Simulation summary

Calculations on the PbSn2O6 (01-11) surface (P321) with r²SCAN yield a surface formation energy of 1.3 J m⁻².
Calculations on the Ta2ZnGa5 (110) surface (P-4m2) with r²SCAN yield a vacuum work function of 4.3 eV.
With phonons alone in r2SCAN, at 300 K, we obtain for Ni5Ag7Zn2Al2Ge2 (P4/mmm) (spin-orbit: if heavy) a phonon-limited electrical resistivity at 300 K (r2SCAN, including any spin-orbit correction) of 11.70 uOhm cm and an electron MFP at 300 K (r²SCAN, incl. SOC correction if any) of 15.1 nm.
Calculations on CaO (Cmcm) with HSE yield a net magnetic moment μ of 0.0 μB per atom.
With Boltzmann transport with scattering in proportion to the density of states (r2SCAN's bands fitted to HSE06's, with spin-orbit coupling), we obtain for Tl2In3Ga3Te14 (I-4) (temperature: 600, bands: hse06, doping: 19) a thermopower at n = 10¹⁹ cm⁻³ and T = 600 K with a scattering rate proportional to the density of states of -261 uV/K and a p-type Seebeck coefficient S (10¹⁹ cm⁻³, 600 K, DOS-proportional scattering) of 434 uV/K.
With r2SCAN with the gap of HSE06, with independent particles, we obtain for Na2SnS3 (C2/m) an Im(ñ) of the film at 193 nm of 2.01 and a film refractive index at 193 nm of 2.83.
With Eliashberg theory (on r2SCAN's linear response, with PBEsol's spin-orbit correction), we obtain for TlBi (P2_1/m) (spin-orbit: if heavy) a T_c (isotropic Migdal–Eliashberg) of 5.3 K, a superconducting transition temperature from anisotropic Eliashberg theory in r2SCAN, including any correction for spin-orbit coupling of 5.5 K, an electron-phonon coupling parameter λ_el-ph of 1.94, an α²F-weighted log-average phonon energy from r2SCAN, including any correction for SOC of 3.1 meV, a Sommerfeld coefficient γ (r2SCAN, SOC-corrected where applicable) of 5.73 mJ/(mol K²) and a clean-limit λ_L (r2SCAN, SOC-corrected where applicable) of 90 nm.
With r2SCAN+U, we obtain for Ni2In2O7 (Fd-3m) (temperature: 300, grain: 50) a r²SCAN+U Boltzmann transport lattice thermal conductivity κ_lat along [001] at 300 K of 7.41 W/(m K) and a r2SCAN+U lattice thermal conductivity at 300 K for a grain size of 50 nm, normalized to the bulk value of 53 %.
Calculations on Sr4Ga8Ge15 (R3) with HSE yield a theoretical direct band gap of 0.76 eV.
With HSE, we obtain for alpha-Hg2MoO4 (C2/c) a theoretical band gap of 2.7 eV.
With Boltzmann equation in r2SCAN+U, we obtain for Na2PbNiO4 (P4122) (temperature: 300) (remark: without scattering by spins) a mean phonon thermal conductivity κ_ph at 300 K calculated using r2SCAN with a Hubbard U correction of 4.62 W/(m K), a minimum over directions of the lattice thermal conductivity κ_l at 300 K from Boltzmann transport using r2SCAN with a Hubbard U correction of 4.14 W/(m K) and a κ_L,max/κ_L,min at 300 K from the r²SCAN+U phonon BTE of 1.35.
Calculations on Ba2Mn3GaGeAs3 (P1) (j: 1.1, double counting: fixed, bands: r2scan, kelvin: 600) with r2SCAN+DMFT at 600 K with J = 1.1 eV and a fixed double counting, paramagnetic, with an assumed rate for phonons yield a DMFT-calculated dc resistivity in the PM phase at 600 K of 4386 uOhm cm.
Calculations on Ba2Sn (Pnma) with HSE yield a theoretical direct band gap of 0.37 eV.
With Boltzmann equation in PET-MAD, on a structure that the potential relaxed and DFT didn't, with Se's mass set to 32.1, we obtain for ordered MgSe0.5S0.5 (R-3m) (temperature: 300, mass of: Se, mass: 32.1) a proportion of lattice thermal conductivity due to intermode tunnelling at 300 K (Boltzmann transport, ML interatomic potential, modified mass for one element) of 4.53 %, a relative contribution of four-phonon processes to the scattering of heat-carrying modes at 300 K, from the Boltzmann transport equation with a machine-learned potential and one element's atomic mass modified of 20.2 %, a mean free path Λ_50 at which the normalized cumulative κ_lat reaches 0.5 (BTE with an ML potential, one element's mass modified, T = 300 K) of 9.5 nm, an a-axis lattice thermal conductivity at 300 K (BTE, machine-learned potential, atomic mass of one element modified) of 7.31 W/(m K), a BTE-calculated LTC along the b axis at 300 K using a machine-learned force field with one element assigned a different mass of 7.31 W/(m K) and a phonon thermal conductivity in the c direction at 300 K from the Boltzmann transport equation using a machine-learned interatomic potential, with one element's mass altered of 8.51 W/(m K).
Calculations on Na5Mg3SbN (P4mm) with r²SCAN yield a cell volume per atom of 28 A^3/atom.
With r²SCAN, we obtain for BeSiB2N4 (I-4) a crystal density of 3.40 g/cm3, an energy relative to competing phases of 135 meV atom⁻¹ and an E_coh per atom of 6.26 eV/atom.